Computed values

HSE06 hybrid DFT gives Si3Ge5 [R3m, No. 160] ((0001)-plane biaxial strain: +1.5%) a theoretical band gap of 0.94 eV. evGW0@PBEsol predicts that HfSn2PtS8 (hafnium tin platinum sulfide) [P3m1, No. 156] has a theoretical band gap of 1.47 eV. SCAN predicts that V4Cr intermetallic [R-3m, No. 166] (uniaxial [0001] strain of -3%) has a theoretical band gap of 0.00 eV. HSE06 hybrid DFT predicts that HfV2Te4 [C2/m] (remark: not the ground state) has a theoretical band gap of 0.00 eV. DFT-LDA predicts that Zr4GeSSe9 [Cm, No. 8] has a theoretical band gap of 0.00 eV. DD-RSH-CAM gives C14H10Br2 [P21/c, No. 14] (at 0.5 GPa) a theoretical band gap of 6.11 eV. DD-r²SCANH predicts that Ba2CuO2F [R-3m] has a theoretical band gap of 5.22 eV. GGA-PBEsol gives MoCoGe (molybdenum cobalt germanide) [Pnma, No. 62] (constrained to the NbCoGe lattice) a theoretical band gap of 0.00 eV. GGA-PBEsol gives Sr4Ag3Sn intermetallic [Pmm2, No. 25] ((001)-plane biaxial strain: +3%, cell clamped out of plane) a theoretical band gap of 0.00 eV. r²SCAN0 gives LiC2O2 [C2/m, No. 12] a theoretical band gap of 4.68 eV. TPSS predicts that B2Al5P7 [R3m, No. 160] (at 8 GPa) has a theoretical band gap of 0.91 eV. GGA-PBEsol predicts that ZnGa6Al intermetallic [P4/mmm, No. 123] (at 10 GPa) (remark: doubtful: it relaxed to a cell whose proportions differ from the given one's by over 8%) has a theoretical band gap of 0.00 eV.